Computed values

CrFe₁₁Si₄ (R3̄m); DFT (r2SCAN); d ln M/d ln V 1.39; inverse volume compressibility 184 GPa
ZnMnTi(PO4)3 (Cc); r²SCAN+U; d ln M/d ln V 0.17; inverse volume compressibility 135 GPa
La6AgIn2 (P-62m); DFT (r2SCAN); d ln M/d ln V 2.53; inverse volume compressibility 34.7 GPa
DyFeSi (P4/nmm); DFT (r2SCAN) (remark: 4f moments left out); d ln M/d ln V 0.95; inverse volume compressibility 94.9 GPa
Fe7Ir (Im-3m); DFT (r2SCAN); d ln M/d ln V 0.57; inverse volume compressibility 193 GPa
Nb₄WSe₁₀ (R3m); r²SCAN+rVV10; d ln M/d ln V 1.01; inverse volume compressibility 35.7 GPa
CrSe3 (P21/m); r²SCAN+rVV10; d ln M/d ln V 0.39; inverse volume compressibility 22.6 GPa
NiPd4Al (Cmmm); DFT (r2SCAN); d ln M/d ln V 1.17; inverse volume compressibility 178 GPa
CoRh₂Ir₂ (Immm); DFT (r2SCAN); d ln M/d ln V 1.61; inverse volume compressibility 293 GPa
Ti₂CoNiIr₂Al₂ (P4̄m2); DFT (r2SCAN); d ln M/d ln V 1.02; inverse volume compressibility 209 GPa
TbCr₂Si₂ (I4/mmm); DFT (r2SCAN) (remark: 4f moments left out); d ln M/d ln V 1.06; inverse volume compressibility 102 GPa
Nb₂VTe₄Se₂ (P3m1); r²SCAN+rVV10; d ln M/d ln V 1.09; inverse volume compressibility 30.6 GPa
Sc₂Fe₃Ga₄ (Fmmm); DFT (r2SCAN); d ln M/d ln V 0.87; inverse volume compressibility 105 GPa
FePd₄ (I4/m); DFT (r2SCAN); d ln M/d ln V 0.13; inverse volume compressibility 183 GPa
Rh2FeSi (I4/mmm); DFT (r2SCAN); d ln M/d ln V 0.33; inverse volume compressibility 239 GPa
ScCo₂B₂C (I4/mmm); DFT (r2SCAN); d ln M/d ln V 2.72; inverse volume compressibility 212 GPa
AgRh₅S₈ (F4̄3m); DFT (r2SCAN); d ln M/d ln V 0.13; inverse volume compressibility 117 GPa
Ti3CuGa2 (P4/mmm); DFT (r2SCAN); d ln M/d ln V 1.24; inverse volume compressibility 128 GPa
Ce₃Au₂Sb₃ (P6₃/mmc); r²SCAN+rVV10; d ln M/d ln V 0.19; inverse volume compressibility 67.2 GPa
Mn₃Co₅ (Cmmm); DFT (r2SCAN); d ln M/d ln V 0.39; inverse volume compressibility 191 GPa
Sr₁₀FeRu₄O₂₀ (I4/m); r²SCAN+U; d ln M/d ln V 0.05; inverse volume compressibility 140 GPa
SrY₂In₂ (P4/mbm); DFT (r2SCAN); d ln M/d ln V 0.53; inverse volume compressibility 46.5 GPa
Mn₅Co₆Si (Immm); DFT (r2SCAN); d ln M/d ln V 0.25; inverse volume compressibility 214 GPa
Mn3Se2S4 (P3m1); r²SCAN+rVV10; d ln M/d ln V -0.09; inverse volume compressibility 23.0 GPa